Simulation summary

GeP2 (Pbam), (010) surface, ending in P over P and P, from the bulk band edges; r²SCAN+rVV10; ionization potential (IP): 5.48 eV
CuHPO4 (R-3), (11-20) surface, ending in O over PO, O and H; r2SCAN; magnetic moment within the atomic spheres of the uppermost Cu atoms: 0.58 μ_B
LuOCl (R-3m); r²SCAN+rVV10; E_exf: 13.9 meV Å⁻²; exfoliation energy E_exf: 27 meV/atom; monolayer ionization energy: 8.22 eV; χ (monolayer): 3.16 eV
SnS0.75Te0.25 (Pnma), random alloy; r²SCAN+rVV10; mixing enthalpy: 24.0 meV/atom; enthalpic interaction parameter: 0.256 eV per shared site; mass per unit volume: 5.41 g/cm^3; relative excess volume V^E/V_Vegard: 1.6 %
2H-AlN, V_Al-Zr_Al complex; HSE06 (remark: v_Al can rearrange into a lower defect); association energy ((Zr_Al–V_Al) (q = +2) from Zr_Al (q = +1) + V_Al (q = +1), positive means attraction): -0.53 eV; association energy ((Zr_Al–V_Al) (q = +1) from Zr_Al (q = +1) + V_Al (q = 0), positive means attraction): 0.40 eV; association energy ((Zr_Al–V_Al) (q = 0) from Zr_Al (q = +1) + V_Al (q = -1), positive means attraction): 1.40 eV; association energy ((Zr_Al–V_Al) (q = -1) from Zr_Al (q = +1) + V_Al (q = -2), positive means attraction): 1.80 eV; association energy ((Zr_Al–V_Al) (q = -2) from Zr_Al (q = +1) + V_Al (q = -3), positive means attraction): 2.23 eV
wurtzite GaN (P6_3mc), V_Ga-P_N complex; HSE06 (remark: P_N–v_Ga can rearrange into a lower defect); (-/2-) level relative to the valence band maximum: 2.41 eV; (-/2-) level's depth below the conduction band minimum: 0.78 eV; (2-/3-) level relative to the valence band maximum: 2.90 eV; (2-/3-) level's depth below the conduction band minimum: 0.29 eV
Ga4SnS7 (Pc), F_S, site 2a at 0.36 0.42 0.69; r²SCAN with HSE06 band edges (remark: further charges may be stable); zero-phonon line for hole capture in charge state -1: 1.80 eV; relaxation energy for hole capture in charge state -1: 1.49 eV
HfO2 (Pca2_1), S_O, site 4a at 0.13 0.43 0.36, in the growth that favours it most; r²SCAN with HSE06 band edges (remark: further charges may be stable); formation energy with the Fermi level at midgap: 2.21 eV